Simulation summary

DFT-r2SCAN gives a random alloy of BAs$_{0.031}$N$_{0.969}$ (F$\bar{4}$3m, No. 216) a mixing energy of 109.9 meV/atom, an interaction parameter of 7.374 eV per shared site, a density of 3.64 g/cm³ and a volume above Vegard's law of 0.5 %. DFT-r2SCAN predicts that cubic Laves phase ZrFe$_2$(100) (terminated by half a plane of Zr over 2 Fe) has a moment within spheres of topmost atoms (Zr) of 0.80 μB and a moment within spheres of topmost atoms (Fe) of 2.81 μB. r2SCAN with HSE06 band edges predicts that a Zr atom occupying a La lattice site in Al2 La4 O9 (P2$_1$/c, No. 14) (site 4e at 0.47 0.58 0.19) has a transition level above valence band (+1/0) of 5.11 eV, a transition level below conduction band (+1/0) of 0.60 eV, a transition level above valence band (0/-1) of 5.45 eV and a transition level below conduction band (0/-1) of 0.26 eV. DFT-r2SCAN predicts that the (001) surface of ThAu2Si2 (I4/mmm) (ending in half a plane of Au over Si) has a tensile surface stress averaged over directions of 0.7 N/m. r2SCAN+rVV10 predicts that the (101) surface of Sr4As2O (I4/mmm) (ending in half a plane of SrO over Sr) has an empty surface states below conduction bottom of 0.38 eV and a tensile surface stress averaged over directions of 0.3 N/m. DFT-r2SCAN gives CsCl-type CoSi(100) (terminated by half a plane of Si over Co) a moment within spheres of topmost atoms (Co) of 0.72 μB. r2SCAN with HSE06 band edges predicts that a Se-on-Cd antisite defect in Be1 Cd1 Se2 (Pna2$_1$, No. 33) has a unpaired electrons (charge +2) of 0.00, a unpaired electrons (charge +1) of 1, a unpaired electrons (charge 0) of 0.00, a unpaired electrons (charge -1) of 1 and a unpaired electrons (charge -2) of 0.00. r2SCAN with HSE06 band edges predicts that a Li atom occupying a Cd lattice site in rock-salt CdS (Fm$\bar{3}$m, No. 225) (in the growth that favours it most) has a formation energy with Fermi level in mid gap of 0.42 eV.